Sr2NiTaO6 in I4/m, neutral Ta-on-Sr antisite, 40-atom cell, from the pure elements | GGA-PBEsol | ΔEf 1.30 eV
Zr4MoIn3 in P4/mmm, point defect V_In^0 (12-fold site), vs. pure elements, 32 atoms/cell | r²SCAN | ΔEf 1.91 eV
NaAu3HfTe4 in P-43m, point defect V_Na^0, vs. pure elements, 36 atoms/cell | GAM | ΔEf 1.03 eV
Ti3GaC in Pm-3m, point defect V_Ga^0, vs. pure elements, 40 atoms/cell | HSE (remark: doubtful: it includes the strain energy of another functional's geometry) | ΔEf 4.05 eV
SrLaIr in P3m1, point defect V_Ir^0, vs. pure elements, 27 atoms/cell | r²SCAN | ΔEf 0.87 eV
MoSiC2 in R3m, point defect V_C^0 (next to 3 Mo and 1 Si), vs. pure elements, 32 atoms/cell | r²SCAN | ΔEf 0.98 eV
PdBiSe in P3m1, point defect Se_Pd^0, vs. pure elements, 27 atoms/cell | HSE (remark: doubtful: it includes the strain energy of another functional's geometry) | ΔEf 1.01 eV
ordered MoSe1.6Te0.4, point defect V_Se^0 (site 7 of 8) in a sheet, vs. pure elements, 30 atoms/cell | LDA (remark: doubtful: it includes the strain energy of another functional's geometry) | ΔEf 3.17 eV
Cr2Ni13 in P-1, point defect V_Ni^0 (site 7 of 7), 30-atom supercell, Ni-rich conditions | r²SCAN+rVV10 (remark: doubtful: it includes the strain energy of another functional's geometry) | ΔEf 0.31 eV
CaInGe in P63/mmc, neutral In vacancy, 36-atom cell, from the pure elements | HSE (remark: doubtful: it includes the strain energy of another functional's geometry) | ΔEf 0.44 eV
ZnSn4 in C2/c, point defect Ar_i^0, 30-atom supercell, Sn-rich conditions | GGA-PBEsol (remark: doubtful: the cells may differ in a second way, such as a distortion that only some of them made, so their differences needn't come from the stated change) | ΔEf 2.01 eV
Al6As5Sb in R3, point defect Sb_As^0 (site 3 of 3), vs. pure elements, 48 atoms/cell | GGA-PBEsol | ΔEf 0.86 eV
ScSbSeTe2 in C2/m, point defect V_Se^0 (next to 6 Sc), vs. pure elements, 30 atoms/cell | HSE06+D3(BJ) (remark: doubtful: it includes the strain energy of another functional's geometry) | ΔEf 4.88 eV
Li2MnZrSe4 in P2/m, point defect Zr_Li^0 (site 1 of 2), vs. pure elements, 32 atoms/cell | vdW-DF2 (remark: not the ground state; doubtful: it includes the strain energy of another functional's geometry) | ΔEf 0.93 eV
Cd5ZnS4Se2 in P3m1, neutral Zn-on-Se antisite (site 1 of 2), 36-atom cell, from the pure elements | r²SCAN | ΔEf 3.64 eV
Hf7C3 in R-3m, point defect V_Hf^0 (site 2 of 4), 30-atom supercell, Hf-rich conditions | GGA-PBEsol | ΔEf 8.00 eV
MgAuP in P3m1, neutral P vacancy (7-fold site), 24-atom cell, from the pure elements | LDA (remark: doubtful: it includes the strain energy of another functional's geometry) | ΔEf 1.85 eV
In2Ga3As4Sb in I-4m2, point defect Li_i^0, vs. pure elements, 30 atoms/cell | LDA (remark: doubtful: it includes the strain energy of another functional's geometry) | ΔEf -0.20 eV
Hf3PtAl3Ge2 in P31m, neutral Hf vacancy, 27-atom cell, from the pure elements | r²SCAN | ΔEf 1.41 eV
ScAuAl in P-62c, neutral Al-on-Sc antisite, 36-atom cell, from the pure elements | r²SCAN (remark: doubtful: it includes the strain energy of another functional's geometry) | ΔEf 1.48 eV
TaCo7 in Fm-3m, point defect V_Ta^0, 32-atom supercell, Ta-rich conditions | r²SCAN+rVV10 | ΔEf 1.57 eV
BaMg9Al3 in P-1, neutral Mg interstitial, 26-atom cell, from the pure elements | r²SCAN+SOC (remark: doubtful: it includes the strain energy of another functional's geometry) | ΔEf 1.61 eV
PbCdSn2Se4 in P2/m, point defect V_Sn^0 (site 2 of 2), vs. pure elements, 32 atoms/cell | WC (remark: doubtful: it includes the strain energy of another functional's geometry) | ΔEf 1.49 eV
Cu4Ga3AlO8 in P2/m, neutral Al-on-Ga antisite (site 2 of 3), 32-atom cell, from the pure elements | optB88-vdW (remark: doubtful: it includes the strain energy of another functional's geometry) | ΔEf -3.52 eV
Ti4CrCN4 in C2/m, point defect V_N^0 (next to 2 Cr and 4 Ti), vs. pure elements, 30 atoms/cell | GGA-PBEsol (remark: not the ground state) | ΔEf 2.05 eV
Ag6InAl in R-3, neutral In interstitial, 32-atom cell, from the pure elements | PET-OMat-S (machine-learned potential) | ΔEf -0.07 eV
gadolinium sulfofluoride in P4/nmm, point defect Li_i^0, vs. pure elements, 24 atoms/cell | GGA-PBEsol | ΔEf 0.32 eV
Y6Si2SbTe3 in P-1, neutral Y vacancy (next to 3 Si and 3 Te), 36-atom cell, from the pure elements | HSE (remark: doubtful: it includes the strain energy of another functional's geometry) | ΔEf 4.58 eV
MgCdZn4Te6 in P3m1, point defect V_Te^0 (site 1 of 6), vs. pure elements, 48 atoms/cell | GGA-PBEsol | ΔEf 2.25 eV
Mg3LaRh8 in Cm, neutral Mg-on-Rh antisite (site 2 of 4), 36-atom cell, from the pure elements | r²SCAN+SOC (remark: doubtful: it includes the strain energy of another functional's geometry) | ΔEf -0.17 eV
BaPtIrGe2 in I-4m2, point defect V_Ir^0, vs. pure elements, 25 atoms/cell | GGA-PBEsol | ΔEf 0.89 eV
ZrCuSn in P31m, point defect Zr_Sn^0 (6-fold site), vs. pure elements, 27 atoms/cell | r²SCAN | ΔEf 1.88 eV